DFT results

With r²SCANh, we obtain for trigonal Ca3Ga3SbSi2O14 (space group P321) a magnetization M of 0.00 μB per atom. Calculations on Mg4Au2In5 (space group P2/m) with r2SCAN yield a magnetization M of 0.00 μB per atom. Calculations on monoclinic Al2Si2O7 (space group C2/c) with HSE06 yield a magnetization M of 0.00 μB per atom. Calculations on monoclinic Zr2TaC2 (space group C2/m) with r2SCAN yield a magnetization M of 0.00 μB per atom. With r2SCAN, we obtain for trigonal Ag2InF6 (space group P321) a magnetization M of 0.11 μB per atom. With HSEsol, we obtain for monoclinic Cu2HgSnTe3Se (space group Cm) a magnetization M of 0.00 μB per atom. Calculations on tetragonal VW7 (space group P4/mmm) with r2SCAN yield a magnetization M of 0.00 μB per atom. Calculations on orthorhombic GdVO3 with r2SCAN yield a magnetization M of 1.00 μB per atom. Calculations on orthorhombic Zr4GaGe7 (space group Pmm2) with r2SCAN yield a magnetization M of 0.00 μB per atom. Calculations on orthorhombic Sc2SeS2 (space group Fddd) with r2SCAN yield a magnetization M of 0.00 μB per atom. Calculations on orthorhombic Zr2SnO5 (space group Cmmm) with HSE06 yield a magnetization M of 0.00 μB per atom. With r2SCAN, we obtain for orthorhombic Y3Rh (space group Pnma) a magnetization M of 0.13 μB per atom.